Compound  Symmetry  Method  Electron DOS effective mass [m₀]  Effective density of states in the conduction band at 300 K [cm^-3]  CB1–CB2 separation [eV]  Effective mass of holes [m₀]  Hole DOS mass m_dh [m₀]  VB effective density of states at 300 K [cm^-3]
NaYCdF6  P3, No. 143  r²SCAN  0.60  1.2e+19  3.09  10  22  2.6e+21
Li7N2Br  Cmmm, No. 65  r²SCAN  0.37  5.7e+18  1.90  1.8  2.7  1.1e+20
CsBCl3  Pnnm, No. 58  r²SCAN+rVV10  2.2  8e+19  0.00  6.5  12  9.9e+20
SrBi2HfO6  R3  r²SCAN  2.7  1.1e+20  0.46  6.2  14  1.4e+21